crystal & space group & functional & net moment [μB per atom] \\
\hline
K$_{4}$ZnBi$_{2}$ & C222$_{1}$, orthorhombic & r²SCAN+rVV10 & 0.00 \\
BaSiF$_{6}$ & R$\bar{3}$m, rhombohedral & r2SCAN meta-GGA & 0.00 \\